First-principles data

At the GGA-PBEsol level, a neutral H vacancy (VH) (site 1 of 2) in HfSeH2 (space group R3m) (pure-element reservoirs, 32-atom supercell) (remark: doubtful) shows a defect formation enthalpy ΔH_f of 0.71 eV.
At the HSEsol+SOC level, CaIrGaSn (space group Cmc21) shows a N(E) within ~0.2 eV of E_F of 0.376 states/eV per atom.
According to SevenNet-0 (machine-learned potential), Rh2Co3Ni (space group P3m1) (remark: without LO-TO splitting) has a highest Γ-point phonon frequency of 311 cm⁻¹.
At the r2SCAN+D3(BJ) level, a sheet of V2CAs2 (space group R-3m) (2 layers) shows a cleavage energy E_cl of 0.55 J/m2.
At the AM05 level, a substitutional Zr impurity at the Fe site (ZrFe) in alpha-iron disilicide (1-in-8 replacement) (remark: doubtful: it includes the strain energy of another functional's geometry) shows a substitution energy E_sub of 3.52 eV.
According to LDA, Au3Ag4 (space group Immm) (remark: doubtful: it includes the strain energy of another functional's geometry) has a ΔH_f of -0.02 eV per atom.
According to HSE, the (11-20) facet of SrCuBi (space group P-6m2) (9.1 Å thick film) has an electron affinity χ of 3.08 eV.
According to r²SCAN, the (0001) facet of cobalt(II) titanate (CoTiO3) (space group R-3) (9.2 Å thick film) has a magnetic moment per atom of 0.60 μ_B/atom.
At the HISS level, the (010) facet of Rb2Cd2OSe2 (space group C2/m) (10.6 Å thick film) shows an ionisation energy of 5.41 eV.
At the HSE level, MnAu6CdAg (space group Cm) shows a calculated band gap E_g of 0.00 eV.
At the MS-B86bl level, Ti2Ru (space group Cmcm) (remark: doubtful: it includes the strain energy of another functional's geometry) shows a ΔH_f of -0.56 eV per atom.
According to optB88-vdW, a substitutional Br impurity at the S site (BrS) (next to 3 Ba and 3 Y) in BaY2S3 (space group P-3m1) (8.33% Br substitution) has a N(E) within ~0.4 eV of E_F of 0.398 states/eV per atom.
At the r²SCAN level, a neutral In-on-As antisite defect (InAs) (site 3 of 3) in In4AlP2As3 (space group Imm2) (calculated in a cell of 30 atoms) shows an average outward breathing displacement of the defect's nearest neighbours of 0.127 Å and a maximum host-atom displacement of 0.212 Å.
At the GGA-PBEsol level, the (010) facet of Na2CuF4 (space group P21/c) (4.6 Å thick film) shows a highest spin magnetic moment among all atomic sites of 0.685 Bohr magnetons.
According to r²SCAN, a neutral N vacancy (VN) in BaBe2N2 (space group I4/mcm) (calculated in a cell of 30 atoms) has an average outward breathing displacement of the defect's nearest neighbours of 0.102 Å and a maximum host-atom displacement of 0.121 Å.
At the r²SCAN level, the (100) facet of SrPdNiSb2 (space group P4/nmm) (4.5 Å thick film) shows an E_vac − E_F of 3.79 eV.
At the HSE12 level, a two-dimensional crystal of AsSeCl (space group C2/m) (3-layer slab) shows an ionisation energy of 6.54 eV.
According to r²SCAN, a neutral Cd vacancy (VCd) (next to 4 Se) in Mg2Cd4S3Se3 (space group P3m1) (pure-element reservoirs, 48-atom supercell) has a defect formation enthalpy ΔH_f of 4.07 eV.
At the HSE level, a substitutional As impurity at the Te site (AsTe) (site 2 of 4) in Tl2SnTe5 (space group Fmmm) (1-in-20 replacement) shows a calculated HOMO-LUMO energy gap ΔE_HL of 0.000 eV.
According to r²SCAN, the (100) facet of Tc2P3 (space group C2/m) (5.1 Å thick film) has a calculated band gap E_g of 0.00 eV.
According to r²SCAN, the (11-20) facet of Co4Cu3 (space group R-3m) (6.2 Å thick film) has a N(E) within ~0.2 eV of E_F of 0.614 states/eV per atom, a spin polarization ratio near the Fermi energy of -57.57 % and a highest spin magnetic moment among all atomic sites of 2.111 Bohr magnetons.
At the r²SCAN level, SrCa2N2 (space group P-3m1) shows a ΔH_f of -0.83 eV per atom.
At the HSE03 level, the (010) surface of InGa3N2As2 (space group Cm) (9.0 Å film) shows a calculated minimum direct band gap of 0.432 eV.
At the optB88-vdW level, a substitutional I impurity at the Se site (ISe) (site 5 of 5) in Zr2Sn3S5Se5 (space group P3m1) (1-in-15 replacement) (remark: doubtful) shows a calculated largest eigenvalue gap in the neighborhood of the Fermi level of 0.276 eV.
At the MACE-MPA-0 (machine-learned potential) level, Ti2Mo6Al (space group C2/m) shows a bulk modulus of 224 GPa.
At the optPBE-vdW level, a two-dimensional crystal of NiC4N2H8O4 (space group C2/m) (1-layer) shows an ionisation energy of 4.97 eV.
At the r2SCAN+rVV10 level, the (100) facet of TaNi4Ga (space group C2/m) (4.2 Å thick film) shows a N(E) within ~0.2 eV of E_F of 0.579 states/eV per atom.
According to WC, the (11-20) surface of RuNi2Cu2 (space group R-3m) (5.1 Å film) has an E_vac − E_F of 4.33 eV.
At the r²SCAN level, Mg2Sn3O8 (space group C2/m) (remark: doubtful) shows a harmonic average of the effective mass of holes over crystal directions of 2.154 m_e.
According to LDA, a substitutional Hf impurity at the Sc site (HfSc) in Ra2ScSbO6 (space group Fm-3m) (1-in-4 replacement) has a substitution energy E_sub of 1.16 eV.
At the GGA-PBEsol level, the (10-11) facet of La4ZnAl2 (space group R-3m) (4.5 Å thick film) shows a N(E) within ~0.2 eV of E_F of 1.445 states/eV per atom.
At the GGA-PBEsol level, Ni2InTe (space group Pbcm) shows a N(E) within ~0.4 eV of E_F of 0.569 states/eV per atom.